Computed values

compound & symmetry & system & theory & result \\
\hline
TaW₄Nb₅ & P4/mmm & - & HSE06 hybrid DFT & density of electronic states g(E) within roughly 0.2 eV on either side of the Fermi level 0.732 states/eV per atom \\
SnIn₄Au₂ & I4mm & - & OFR2 & density of electronic states g(E) within roughly 0.2 eV on either side of the Fermi level 0.439 states/eV per atom \\
D022 Al₃V & - & (110) in-plane biaxial strain of +2%, no out-of-plane cell relaxation & TPSS & density of electronic states g(E) within roughly 0.2 eV on either side of the Fermi level 0.247 states/eV per atom; mean magnitude of the group velocity on the Fermi surface 1.971 10⁵ m/s; strain energy 11.53 meV per atom; mean in-plane stress (negative in compression) 6.245 GPa \\
Ni₃Nb & Pmmn & uniaxial strain ∥ [100]: -3%, transverse dimensions constant & r2SCAN meta-GGA & density of electronic states g(E) within roughly 0.2 eV on either side of the Fermi level 0.605 states/eV per atom; strain energy 13.99 meV per atom; uniaxial normal stress (compression negative) -12.80 GPa \\